Simulation summary

At the HSE12s level, Mg4PdRh intermetallic in #65 shows a calculated band gap E_g of 0.0 eV.